crystal & space group & system & theory & remark & result \\
\hline
titanium-doped phosphorene, titanium on the phosphorus site, free-standing monolayer & - & - & HSE06 & - & most stable charge with Fermi level in mid gap 0.00 e; only stable charge 0.00 e \\
reaction Rh(CH2CHCH2)3* + O* → Rh(CH2CHCH2)2* + CH2CHCH2O* on Rh(111) precovered with 5.7 CO per nm² & - & 1.57 nm² of surface per periodic cell & RPBE//rev-vdW-DF2 & this method puts whole depositions too far uphill & reaction energy (each species adsorbed separately) -0.33 eV \\
gaseous Rh(dmae) & - & name: (2-dimethylaminoethoxo)rhodium & ωB97M-V//ωB97X-D3(BJ) & a ground state's spin is unsure; spin-contaminated & electronic energy of the triplet relative to the singlet 0.04 eV \\
a-In–Ga–Zn–O with cation ratio In:Ga:Zn = 3:2:1 & - & In atom (neighbours O at 2.07, 2.10, 2.11, 2.13 and 2.34 Å; nearest metal Zn at 2.94 Å; 2.56 Å from the defect) at interstitial H (charge +1; as a hydroxyl; nearest metals In at 2.6 Å, Ga at 2.6 Å, In at 2.8 Å, In at 3.1 Å and In at 3.1 Å) & LAK ΔSCF on r2SCAN geometries & not checked against measurements; a learned potential made the glass; includes a lasting rearrangement of the glass; without the cell's charged background, about 0.2 eV higher per unit of positive charge & core-level In 3d binding-energy shift (relative to its element's mean in the defect-free film) 0.05 eV \\
gaseous 2,4-dimethyl-1,3-pentadiene (Hdmpd) & - & C atom (bonded to 2 H and C), free gas-phase molecule & RPBE ΔSCF on r2SCAN+rVV10 geometries & - & core-level C 1s binding energy (from the vacuum level, calibrated to one measured line) 289.34 eV; core-level C 1s binding-energy shift (relative to C bonded to 4 H in gaseous CH4) -1.50 eV \\
H-terminated Si(001)-(2×1) with one subsurface C atom directly below the reaction site & - & reaction Si3H8(g) + H* → SiH3* + Si2H6(g) (exchange with a surface group; the molecule's Si atom gives one of its own H atoms to the leaving group, and takes the surface's) at a surface Si atom, cell cross-section 2.36 nm² parallel to the surface & ωB97M-V//r2SCAN+rVV10 with a CCSD(T) cluster correction & not checked against measurements; a lower path may exist; the saddle covers only part of the step & activation barrier (from the adsorbed state) 2.06 eV; transition-state energy (relative to the separated reactants) 1.46 eV; reverse barrier (from the adsorbed products) 1.96 eV; overall barrier (largest rise from any state to a later one, desorption included) 2.06 eV \\
ZnO:Sb (P6_3mc, N_Sb = 5.9×10²⁰ cm⁻³, substitutional on 1.39% of the Zn sublattice) & - & ordered neutral dopants, r2SCAN lattice parameters of the pristine host, site symmetry 3m, spin-orbit coupling neglected & r²SCAN & not checked against measurements; another form is close in energy, and other methods may prefer it & Fermi level above the conduction band edge (undoped host with as many electrons in rigid bands) 0.869 eV; density of states at the Fermi level (undoped host with as many electrons in rigid bands) 1.4e+21 per eV per cm³ \\
zinc-blende ZnS & No. 216 & Sn dopant on a Zn site (Sn$_{Zn}$), total magnetization (μB): 1 for q = +1, 0 for q = 0 & r²SCAN & - & mass-weighted displacement ΔQ between the charge states (+1/0) 2.26 amu^½ Å; largest displacement of an atom between the charge states (+1/0) 0.16 Å \\